## Ge1 O1, 2D sheet
PBE results
ionization potential (IP): 5.5 eV

## Ge1 S1 Sb2 Te3, 2D sheet, uniaxially strained by +0.8% along a shortest lattice vector
PBEsol results
remark: doubtful
ionization potential (IP): 4.5 eV

## S1 Se1 Sn1, 2D sheet
HSE06@PBE results
remark: doubtful
ionization potential (IP): 6.9 eV

## Ge2SbScSe5, sheet, -1% biaxial strain in its plane
HSE06 results
remark: doubtful
ionization potential (IP): 4.8 eV

## Cl3 Cr2 F3, 2D sheet, uniaxial ΔL/L0 = +1.6% along the in-plane direction orthogonal to a shortest lattice vector
PBE results
remark: doubtful
ionization potential (IP): 6.3 eV

## S4 Sb1 Sc1 Sn1, 2D sheet
r2SCAN results
remark: doubtful
ionization potential (IP): 5.4 eV

## Mo1 Se2, 2D sheet, in-plane εxx = εyy = +1.5%
HSE06 results
ionization potential (IP): 5.8 eV

## Cl4 Hg1 Ni1, 2D sheet
PBE+U results
ionization potential (IP): 7.5 eV

## Cl1 Cu1 Te2, 2D sheet, in-plane εxx = εyy = +1.2%
HSE06+D3(BJ) results
ionization potential (IP): 5.9 eV

## Ga1 S2 Tl1, 2D sheet, in-plane εxx = εyy = +2%
HSE06@PBE results
remark: doubtful
ionization potential (IP): 7.2 eV

## Br4 Cr4 O1 S3, 2D sheet
LDA results
remark: doubtful
ionization potential (IP): 5.7 eV

## SnZnSSe, sheet, -2% uniaxial strain in its plane, at right angles to a shortest lattice vector
PW91 results
remark: doubtful
ionization potential (IP): 4.9 eV

## Mo1 S2 Se1 Te1 W1, 2D sheet, uniaxially strained by -0.8% along a shortest lattice vector
PBEsol results
remark: doubtful
ionization potential (IP): 6.0 eV

## As1 Br1 V1, 2D sheet
PBE results
remark: doubtful
ionization potential (IP): 4.0 eV

## Hf1 S1 Se1, 2D sheet, in-plane εxx = εyy = +1.5%
HSEsol results
remark: doubtful
ionization potential (IP): 6.3 eV

## In1 Te1, 2D sheet, fixed InSe cell
PBEsol results
ionization potential (IP): 4.8 eV